Calculated properties

compound, space group, theory, result
SrGe3S4, Pm, r2SCAN meta-GGA, energy above hull 103 meV/atom; cohesive energy 3.93 eV/atom; density 4.02 g/cm³
ordered Ba0.25Sr0.5Ca0.25Cl2, "Pmmm, #47", r²SCAN+rVV10, formation energy -2.9 eV per atom